Computed values

At the hybrid DFT (HSE06) level, double perovskite WMgCa₂O₆ shows a calculated E_g^dir of 5.05 eV, a calculated energy gap including spin-orbit interaction of 4.88 eV, a crystallographic density D_x of 5.52 g cm⁻³ and a formation energy with respect to competing phases of -7 meV/atom.

At the r2SCAN+rVV10 level, trigonal Mg₄Bi₂O₉ (P-3c1, No. 165) shows a crystallographic density D_x of 6.41 g cm⁻³, a formation energy with respect to competing phases of -8 meV/atom and a cohesion energy of 4.63 eV per atom.

According to DFT (r2SCAN), monoclinic Ta₂Nd₂O₇Cl₂ (C2/m, No. 12) has a bulk modulus B of 141 GPa.

At the DFT (r2SCAN) level, orthorhombic CuAsSe (Pbcn, No. 60) shows a shear modulus of 29 GPa and a modulus of elasticity in tension of 75 GPa.

At the DFT (r2SCAN) level, orthorhombic Ru₆Nb₅Li (Immm, No. 71) shows a shear modulus of 83 GPa and a modulus of elasticity in tension of 222 GPa.

According to the study of a defect (r2SCAN+rVV10, against HSE06's band edges), Li at an interstitial site (Liᵢ) in rhombohedral PN₅S₃F₂ (R3m, No. 160) has a defect formation energy at mid-gap under the most favorable growth conditions of 0.79 eV and a ΔE_f of the interstitial (E_F at mid-gap, μ of the pure element) of -2.30 eV.

According to DFT (r2SCAN), orthorhombic Ga₂PdTm (Cmcm, No. 63) has a formation energy of -0.9 eV per atom.

At the r2SCAN+rVV10 level, cubic Bi₁₃O₂₀ (P23, No. 195) shows a formation energy of -1.3 eV per atom.

According to r2SCAN+rVV10, the (10-2) facet of monoclinic CuBaBr₃ (P2₁/c, No. 14) has a surface energy of 0.3 J/m².

At the DFT (r2SCAN) level, the (11-21) facet of hexagonal Ir₅La (P6/mmm, No. 191) (remark: perhaps lowered by a distortion) shows a surface energy of 1.8 J/m².

At the r2SCAN+rVV10 level, trigonal ordered Mg₀.₅Cd₀.₅Te₀.₅S₀.₅ (P3m1, No. 156) shows an atomic volume of 28 Å³/atom.

According to r2SCAN+rVV10, tetragonal Y₃SbTe₂ (I4/mmm, No. 139) has a formation energy of -1.5 eV per atom.

According to DFT (r2SCAN), orthorhombic GaPtO₄ (Cmmm, No. 65) (remark: the magnetic order is undecided) has a magnetization M of 0.0 μB per atom.

At the r2SCAN+D4 level, the (201) facet of monoclinic MoIrNbS₇ (C2/m, No. 12) shows a WF of 5.5 eV.

At the the study of a defect (r2SCAN, along one configuration coordinate) level, Os on V's site in zircon-type ScVO4 (I41/amd) shows a full width at half height of the defect luminescence band at 300 K of 0.63 eV and a Huang–Rhys parameter S of the defect center of 11.9.

According to DFT (PBEsol), the (20-1) facet of monoclinic Bi₅GaCd₂ (Cm, No. 8) (remark: perhaps lowered by a distortion) has a surface energy of 0.3 J/m².

At the DFT (r2SCAN) level, tetragonal PbTb₂Te (I4₁/amd, No. 141) shows a shear modulus of 36 GPa and a modulus of elasticity in tension of 89 GPa.

At the DFT (r2SCAN) level, orthorhombic Ni₄ErGe (Cmmm, No. 65) (remark: 4f moments left out) shows a magnetization M of 0.0 μB per atom.

According to DFT (r2SCAN), the (001) facet of orthorhombic ScCuSrTe₃ (Cmcm, No. 63) has a surface energy of 0.4 J/m².

At the r2SCAN, for its lowest face level, cubic Fe₃Ge (Pm-3m, No. 221) shows a specific surface energy of 1.79 J/m² and a work function of 4.65 eV.

At the DFT (r2SCAN) level, triclinic TaY₇Si₈O₂₈ (P1, No. 1) shows a bulk modulus B of 144 GPa.

At the DFT (r2SCAN) level, rhombohedral Zr₄GaSe₈ (R-3m, No. 166) shows an atomic volume of 27 Å³/atom.

According to DFT (r2SCAN), tetragonal CdPd₃ (I4/mmm, No. 139) has a bulk modulus B of 153 GPa.

At the DFT (r2SCAN) level, rhombohedral ZrSr₄O₆ (R-3c, No. 167) shows an atomic volume of 16 Å³/atom.

According to the study of a defect (r2SCAN, against HSE06's band edges), Sb on Si's site in GeSiS4 (I-4) has a defect formation energy at mid-gap under the most favorable growth conditions of 1.16 eV.

At the DFT (r2SCAN) level, the (021) facet of orthorhombic LaGe (Cmcm, No. 63) shows a hydrogen adsorption energy calculated with the r²SCAN functional of -0.473 eV, a CO adsorption energy (r2SCAN) of -1.54 eV and a ΔE(H*) − ΔE(CO*) computed with r2SCAN of 1.07 eV.

According to DFT (r2SCAN), the (0001) facet of hexagonal AuScSi (P-6m2, No. 187) has a surface energy of 1.4 J/m².

At the DFT (r2SCAN) level, monoclinic ZrMg₂ (C2/m, No. 12) shows a crystallographic density D_x of 3.46 g cm⁻³, a formation energy with respect to competing phases of 25 meV/atom, a cohesion energy of 3.03 eV per atom and a N(E_F) of 0.65 per eV per atom.

According to r2SCAN+rVV10, Hf2(CN2)N2 (P-3m1) has a formation energy of -1.3 eV per atom.

At the DFT (r2SCAN) level, the (11-20) facet of rhombohedral Co₃Mn₄ (R-3, No. 148) (remark: on (11−20), next to Co and Mn) shows a r²SCAN co-adsorption energy of adjacent H₂O fragments of -2.00 eV.

At the r2SCAN+rVV10 level, the (10-17) facet of rhombohedral Cu₃RhMg₂ (R-3m, No. 166) shows a WF of 4.0 eV.

At the r2SCAN, against HSE06's band edges level, F at an interstitial site (Fᵢ) in orthorhombic Ta₃N₅ (Cmcm, No. 63) shows a position of the defect's donor level below E_CBM of 1.41 eV, an acceptor level above the VBM of 0.82 eV and an energy separation between the deepest defect level and the nearest band edge of 0.82 eV.